When dissociative electron attachment to gas-phase SnClI₃ yielding Cl⁻ and SnI₃ is calculated with B2GP-PLYP-D3(BJ)//ωB97X-D3(BJ) (remark: not checked against measurements), the reaction threshold energy from thermochemistry at 0 K is -0.19 eV.
We ran B2GP-PLYP-D3(BJ)//ωB97X-D3(BJ) on the gas-phase dissociative electron attachment e⁻ + MoCp2Br → MoCpBr⁻ + Cp (remark: not checked against measurements) and found that its reaction threshold energy from thermochemistry at 0 K is 2.88 eV.
When the gas-phase dissociative electron attachment e⁻ + HfEtCl3 → HfCl3 + C2H5⁻ is calculated with r2SCAN-D4//ωB97X-D3(BJ) (remark: not checked against measurements), the reaction threshold energy from thermochemistry at 0 K is 3.41 eV.
When dissociative electron capture by gaseous OsH₃ to give OsH₂⁻ and atomic hydrogen is calculated with ωB97M-V//ωB97X-D3(BJ) (remark: not checked against measurements), the reaction threshold energy from thermochemistry at 0 K is 1.52 eV.
When gas-phase formation of the bare Ti⁺ ion via e⁻ + Ti(SH) → Ti⁺ + SH + 2e⁻ is calculated with ωB97M-V//ωB97X-D3(BJ) (remark: not checked against measurements; unsure, as CCSD(T) disagrees), the reaction threshold energy from thermochemistry at 0 K is 9.68 eV.
We ran B2GP-PLYP-D3(BJ)//ωB97X-D3(BJ) on the gas-phase electron-impact dissociative ionization RuH₂(CO)₄ + e⁻ → RuH₂(CO)₃⁺ (rearranged) + CO + 2e⁻ (remark: not checked against measurements) and found that its reaction threshold energy from thermochemistry at 0 K is 9.65 eV.
When the gas-phase ion-pair formation e⁻ + IrCl(CO)2 → Ir(CO)2⁺ + Cl⁻ + e⁻ is calculated with PBE0-D3(BJ)//ωB97X-D3(BJ) (remark: not checked against measurements; a ground state's spin is unsure), the reaction threshold energy from thermochemistry at 0 K is 8.93 eV.
When the gas-phase DEA channel AlH₃(CO) + e⁻ → AlH₃⁻ + CO is calculated with CCSD(T)//ωB97X-D3(BJ) (remark: not checked against measurements), the reaction threshold energy from thermochemistry at 0 K is 0.03 eV.
We ran PBE0-D3(BJ)//ωB97X-D3(BJ) on the ionizing electron–MoO₂Cl₂(AsH₃) collision in the gas phase that yields the MoO₂Cl₂ cation, a neutral AsH₃ fragment and 2 free electrons (remark: not checked against measurements) and found that its reaction threshold energy from thermochemistry at 0 K is 11.57 eV.
When the gas-phase ion-pair formation e⁻ + GaH(NMe2)2 → Ga(NMe2)2⁺ + H⁻ + e⁻ is calculated with B2GP-PLYP-D3(BJ)//ωB97X-D3(BJ) (remark: not checked against measurements), the reaction threshold energy from thermochemistry at 0 K is 9.05 eV.
We ran r2SCAN-D4//ωB97X-D3(BJ) on dissociative electron attachment to gas-phase IrF₂ yielding F⁻ and IrF (remark: not checked against measurements) and found that its reaction threshold energy from thermochemistry at 0 K is 1.48 eV.
When the ionizing electron–GeF₃(NH₂) collision in the gas phase that yields the GeF₃ cation, a neutral NH₂ fragment and 2 free electrons is calculated with PBE0-D3(BJ)//ωB97X-D3(BJ) (remark: not checked against measurements), the reaction threshold energy from thermochemistry at 0 K is 13.88 eV.
When the gas-phase ion-pair formation e⁻ + CMe → C⁻ + CH3⁺ + e⁻ is calculated with ωB97M-V//ωB97X-D3(BJ) (remark: not checked against measurements), the reaction threshold energy from thermochemistry at 0 K is 12.20 eV.
We ran B2GP-PLYP-D3(BJ)//ωB97X-D3(BJ) on dissociative electron ionisation of isolated MgCl(SH) (products: MgCl, SH⁺, 2 e⁻) (remark: not checked against measurements) and found that its reaction threshold energy from thermochemistry at 0 K is 13.74 eV.
We ran PBE0-D3(BJ)//ωB97X-D3(BJ) on the gas-phase dissociative electron attachment e⁻ + InH3(py) → InH2(py)⁻ (as loosely held pieces) + H (py: pyridine) (remark: not checked against measurements) and found that its reaction threshold energy from thermochemistry at 0 K is 2.00 eV.
We ran B2GP-PLYP-D3(BJ)//ωB97X-D3(BJ) on the gas-phase ion-pair formation e⁻ + IrO2(OH) → IrO(OH)⁺ + O⁻ + e⁻ (remark: not checked against measurements) and found that its reaction threshold energy from thermochemistry at 0 K is 13.05 eV.